trigonal SnGeTi₂O₈ [P3, no. 143], pressure: 1.5 GPa | r2SCAN (remark: doubtful) | harmonic mean of the directional hole effective masses: 3.299 m0
monoclinic Sn₂Ge₂STe₃ [Cm, no. 8] | LDA | harmonic mean of the directional hole effective masses: 0.124 m0
tetragonal Sr₂ZrSnO₆ [I4/m, no. 87], (001) biaxial strain, ε = +0.75% | r2SCAN (remark: doubtful) | harmonic mean of the directional hole effective masses: 2.178 m0
orthorhombic SiSe2 [Ibam], -0.75% biaxial strain in the (001) plane | r2SCAN+D3(BJ) | harmonic mean of the directional hole effective masses: 1.250 m0 | E(ε) − E(0): 0.326 meV/atom | mean in-plane stress σ∥ (positive = tensile): -0.196 GPa
orthorhombic Ge₂CO₆ [C222, no. 21] | PBEsol (remark: doubtful) | harmonic mean of the directional hole effective masses: 3.342 m0
monoclinic SbB₅N₆ [Cm, no. 8] | rev-vdW-DF2 | harmonic mean of the directional hole effective masses: 1.250 m0
monoclinic In₅GaP₆ [Pm, no. 6] | LDA | harmonic mean of the directional hole effective masses: 0.126 m0
monoclinic BST50 [Pm, no. 6], uniaxial strain ε = +0.75% along [010] | PBE (remark: doubtful: the cells may differ in a second way, such as a distortion that only some of them made, so their differences needn't come from the stated change) | harmonic mean of the directional hole effective masses: 1.162 m0
monoclinic AlInGa₂O₆ [Cm, no. 8] | PBEsol (remark: doubtful) | harmonic mean of the directional hole effective masses: 0.754 m0
tetragonal Al₃As₂Sb [I4̄m2, no. 119], uniaxial strain ε = +1.5% along [001] | AM05 | harmonic mean of the directional hole effective masses: 0.203 m0 | E(ε) − E(0): 1.119 meV/atom | tension-positive uniaxial stress: 0.987 GPa
wurtzite AlAs [P63mc], on the lattice of GaAs | r2SCAN | harmonic mean of the directional hole effective masses: 0.329 m0 | GH: 44.12 GPa | E_VRH: 111.5 GPa | C11: 144.1 GPa | C12: 53.93 GPa [expt.: unstrained AlAs (F-43m): shear modulus 42.4 GPa, Young's modulus 116 GPa]
Sc2Se3 [Pnma], +2% biaxial strain in the (100) plane | revTPSS | harmonic mean of the directional hole effective masses: 0.479 m0